Task: estimate the r²SCAN+U result for Ba$_4$Mn$_3$O$_{10}$ (space group Cmce).
Answer: average linear thermal expansivity at T = 300 K 11.3 ppm/°C, mean α$_L$ (300–1000 K) 12.5 ppm/°C, mean linear CTE at 300 K (full QHA) 12.1 ppm/°C, mean Gruneisen coefficient γ(300 K) 1.54, isochoric temperature derivative of pressure at 300 K 3.6 MPa/K and volumetric expansion from zero-point vibrations relative to the static lattice 0.71 % of volume

Task: estimate the r2SCAN result for SrCaSn (space group Pnma).
Answer: average linear thermal expansivity at T = 300 K 15.5 ppm/°C, mean α$_L$ (300–1000 K) 15.8 ppm/°C, mean linear CTE at 300 K (full QHA) 16.6 ppm/°C, mean Gruneisen coefficient γ(300 K) 1.28, isochoric temperature derivative of pressure at 300 K 1.5 MPa/K and volumetric expansion from zero-point vibrations relative to the static lattice 0.39 % of volume

Q: What does r²SCAN+rVV10 give for Ga$_3$AlSb$_4$ (space group P-43m)?
A: The average linear thermal expansivity at T = 300 K is 6.0 ppm/°C, the mean α$_L$ (300–1000 K) is 6.5 ppm/°C, the mean linear CTE at 300 K (full QHA) is 6.2 ppm/°C, the mean Gruneisen coefficient γ(300 K) is 0.74, the isochoric temperature derivative of pressure at 300 K is 1.0 MPa/K and the volumetric expansion from zero-point vibrations relative to the static lattice is 0.34 % of volume.

Q: What does r2SCAN give for Li$_2$TaNbO$_6$ (space group R3)?
A: The average linear thermal expansivity at T = 300 K is 12.2 ppm/°C, the mean α$_L$ (300–1000 K) is 14.2 ppm/°C, the mean linear CTE at 300 K (full QHA) is 13.0 ppm/°C, the mean Gruneisen coefficient γ(300 K) is 1.46, the isochoric temperature derivative of pressure at 300 K is 4.3 MPa/K and the volumetric expansion from zero-point vibrations relative to the static lattice is 1.08 % of volume.

Task: estimate the r2SCAN result for CaAg2 (space group Imma).
Answer: average linear thermal expansivity at T = 300 K 18.0 ppm/°C, mean linear CTE at 300 K (full QHA) 20.0 ppm/°C, electronic component α$_e$ of the coefficient of thermal expansion 0.1 ppm/°C, mean Gruneisen coefficient γ(300 K) 1.62, isochoric temperature derivative of pressure at 300 K 2.9 MPa/K and volumetric expansion from zero-point vibrations relative to the static lattice 0.48 % of volume

Task: estimate the r2SCAN result for Ta$_3$SiC (space group Cmcm).
Answer: average linear thermal expansivity at T = 300 K 5.6 ppm/°C, mean α$_L$ (300–1000 K) 6.4 ppm/°C, mean linear CTE at 300 K (full QHA) 5.8 ppm/°C, electronic component α$_e$ of the coefficient of thermal expansion 0.1 ppm/°C, mean Gruneisen coefficient γ(300 K) 1.72 and isochoric temperature derivative of pressure at 300 K 4.2 MPa/K

Task: estimate the r2SCAN result for cubic lanthanum oxide (space group Ia-3).
Answer: average linear thermal expansivity at T = 300 K 7.5 ppm/°C, mean α$_L$ (300–1000 K) 8.3 ppm/°C, mean linear CTE at 300 K (full QHA) 7.8 ppm/°C, mean Gruneisen coefficient γ(300 K) 1.35, isochoric temperature derivative of pressure at 300 K 2.6 MPa/K and volumetric expansion from zero-point vibrations relative to the static lattice 0.51 % of volume
As measured, La2O3 (hexagonal, P-3m1) has a linear thermal expansion coefficient of 11.9 10⁻⁶/K.

Q: What does r2SCAN give for TiW3 (space group Fm-3m)?
A: The average linear thermal expansivity at T = 300 K is 5.3 ppm/°C, the mean α$_L$ (300–1000 K) is 5.7 ppm/°C, the mean linear CTE at 300 K (full QHA) is 5.4 ppm/°C, the electronic component α$_e$ of the coefficient of thermal expansion is 0.1 ppm/°C, the mean Gruneisen coefficient γ(300 K) is 1.64 and the isochoric temperature derivative of pressure at 300 K is 4.1 MPa/K.